{"formula": "sinoite (disilicon dinitride oxide)", "case": "P–F complex (P(Si)–F(O)), charge -1, spin 1/2, about C1 symmetry, nucleus: Si with 1 O at 1.64 Å and 3 N at 1.66 to 1.76 Å, 3.42 Å from the atom with the most spin, mean of 2 alike", "xc": "hybrid DFT (HSE06)", "remark": "this charge is never the stable one; the isotropic part lacks core polarization", "isotropic ²⁹Si hyperfine parameter A_iso [MHz]": -29.9, "A_dip(²⁹Si) (A∥ = A_iso + 2A_dip) [MHz]": -2.85}
{"formula": "β-Si3N4", "sg": "P63/m", "case": "Hg on Si's site, charge 0, spin 1, about Cs symmetry, nucleus: Si with 4 N at 1.72 to 1.73 Å, 1.73 Å from the atom with the most spin", "xc": "DD-PBE0 on HSE06 geometries", "remark": "the isotropic part lacks core polarization", "isotropic ²⁹Si hyperfine parameter A_iso [MHz]": 13.6, "A_dip(²⁹Si) (A∥ = A_iso + 2A_dip) [MHz]": -0.23}
{"formula": "diamond cubic elemental silicon", "case": "interstitial vanadium atom next to a substitutional Au atom, charge +2, spin 1, about C2v symmetry, nucleus: Si with 4 Si at 2.35 to 2.42 Å and 1 V at 2.77 Å, 2.77 Å from the atom with the most spin, mean of 4 alike", "xc": "DD-PBE0 on HSE06 geometries", "remark": "the isotropic part lacks core polarization", "isotropic ²⁹Si hyperfine parameter A_iso [MHz]": -1.11, "A_dip(²⁹Si) (A∥ = A_iso + 2A_dip) [MHz]": -4.18}
{"formula": "zinc-blende SiGe", "sg": "F-43m, cubic", "case": "Ag-for-Si substitution (Ag(Si)), an ordered alloy, charge -2, spin 1/2, about C1 symmetry, nucleus: Si with 4 Ge at 2.40 to 2.41 Å, 6.01 Å from the atom with the most spin", "xc": "hybrid DFT (HSE06)", "remark": "the isotropic part lacks core polarization", "isotropic ²⁹Si hyperfine parameter A_iso [MHz]": -25.9, "A_dip(²⁹Si) (A∥ = A_iso + 2A_dip) [MHz]": -4.09}
{"formula": "4H-carborundum", "sg": "P63mc, hexagonal", "case": "Ta-for-Si substitution (Ta(Si)), 4H polytype, charge -1, spin 1, on the quasi-cubic site of Si, about C3v symmetry, nucleus: Si with 4 C at 1.88 to 1.90 Å, 4.54 Å from the atom with the most spin, mean of 3 alike", "xc": "hybrid DFT (HSE06)", "remark": "the isotropic part lacks core polarization", "isotropic ²⁹Si hyperfine parameter A_iso [MHz]": -3.44, "A_dip(²⁹Si) (A∥ = A_iso + 2A_dip) [MHz]": -0.10}